intermetallic HfIrZnAl in F-43m, cubic
functional: r²SCAN
conduction-band effective mass: 0.87 m_0

CrPd6Al in Cmmm
functional: r²SCAN
shortest Pd–Al bond length: 2.54 angstrom
shortest Cr–Pd bond length: 2.63 angstrom

Ag₂KPSe₃S in Cm, monoclinic
functional: r²SCAN+rVV10
shortest P–S bond length: 2.05 angstrom
shortest P–Se bond length: 2.22 angstrom
shortest Ag–S bond length: 2.58 angstrom
shortest K–S bond length: 3.25 angstrom

Tl2BrF3 in C2/m
functional: r²SCAN+rVV10
average atomic basin volume of thallium from Bader analysis: 23.9 Å3
average atomic basin volume of bromine from Bader analysis: 37.3 Å3
average atomic basin volume of fluorine from Bader analysis: 14.4 Å3

InNaGeS₄ in Cmcm, orthorhombic
functional: r²SCAN+rVV10 shifted to the HSE06 gap
long-wavelength index of refraction: 2.21
electronic contribution to the dielectric constant: 4.88
optical constant n at 589 nm: 2.31
long-wavelength Δn: 0.173
optical anisotropy Δn (589 nm): 0.187
optical absorption edge at 1 μm⁻¹ (direct transitions only): 2.86 eV

C₂₀H₁₄Cl₆Hg₃N₄ in P-1, triclinic
functional: r²SCAN+rVV10
formation energy from the elements: -0.1 eV atom⁻¹

Pm₂MnCl₈ (promethium manganese chloride) in C2/m, monoclinic
functional: r²SCAN+U+rVV10
remark: 4f levels left out
ΔE_hull: 39 meV atom⁻¹
D_calc: 3.76 g/cm^3
net magnetisation without the 4f contribution: 5 μB per formula unit

CoPtF₆ (cobalt platinum fluoride) in P-31c, trigonal
functional: r²SCAN+U
shear modulus μ: 29.1 GPa
elastic modulus (E): 75.3 GPa
ν: 0.29
D_calc: 6.36 g/cm^3
K: 59.6 GPa
universal anisotropy index A^U: 0.67
lab value: CoPtF6 (LiSbF6 type, R-3): density 6.09 g/cm³ (powder)

LiBaScCl₆ (lithium barium scandium chloride) in P-31c, trigonal
functional: r²SCAN+rVV10
number of electrons in occupied 5p states per Ba atom: 6.0
occupied Ba 5p band center relative to the valence band maximum: -10.40 eV
number of electrons in occupied 3d states per Sc atom: 1.5
number of electrons in occupied 3p states per Cl atom: 5.6
occupied Cl 3p band center relative to the valence band maximum: -1.10 eV

intermetallic Cs₂NaAu₂ in C2/c, monoclinic
functional: r²SCAN
imaginary part of the interband dielectric function at 3 eV: 4.1
imaginary part of the interband dielectric function at 5 eV: 3.6

KScIn₂Br₆ (potassium scandium indium bromide) in R-3, rhombohedral
functional: r²SCAN+rVV10
DOS effective mass md* of the conduction band: 6.7 m_0
Nc at 300 K: 4.4e+20 cm⁻³
ΔE to next CB: 0.00 eV
effective mass of holes: 3.2 m_0
mh* (DOS): 3.4 m_0
effective density of states in the valence band at 300 K: 1.6e+20 cm⁻³

intermetallic Pd₂CuAl₃ in P-3m1, trigonal
functional: r²SCAN
orbital-resolved DOS at EF for Pd 4d (eV⁻¹ per Pd atom): 0.13
orbital-resolved DOS at EF for Cu 3d (eV⁻¹ per Cu atom): 0.050
orbital-resolved DOS at EF for Al 3p (eV⁻¹ per Al atom): 0.22